Sn6Sb2TeSe3 (No. 2), point defect S_Se (site 2 of 2), 1-in-9 replacement; r2SCAN+rVV10+SOC (remark: doubtful: the cells may differ in a second way, such as a distortion that only some of them made, so their differences needn't come from the stated change); near-Fermi-level density of states (DOS, window half-width ≈ 0.4 eV): 0.372 states/eV per atom
Ti2Te3 (R-3), neutral Ti vacancy (6-fold site), 30-atom cell; r2SCAN+SOC; near-Fermi-level density of states (DOS, window half-width ≈ 0.4 eV): 0.618 states/eV per atom
cobalt monoboride(110) surface (No. 141), t_film = 4.1 Å; DFT (LDA); near-Fermi-level density of states (DOS, window half-width ≈ 0.2 eV): 0.637 states/eV per atom
W2Mo4C5Si (P3m1), Sb substituting for Si, 1 in 4; rVV10 (remark: doubtful: it includes the strain energy of another functional's geometry); ΔE_sub: 2.65 eV
ZrIr2Ni (P4/mmm); hybrid DFT (HSE06); formation energy from the elements: -0.70 eV atom⁻¹
Zn3Ag2Au6 (No. 12); r2SCAN+SOC; near-Fermi-level density of states (DOS, window half-width ≈ 0.4 eV): 0.245 states/eV per atom
RhAg2Ir4 (No. 63); hybrid DFT (HSE06); near-Fermi-level density of states (DOS, window half-width ≈ 0.4 eV): 0.752 states/eV per atom
Ga2Pd6Sc(010) surface (No. 12), t_film = 6.7 Å; OFR2; near-Fermi-level density of states (DOS, window half-width ≈ 0.2 eV): 0.433 states/eV per atom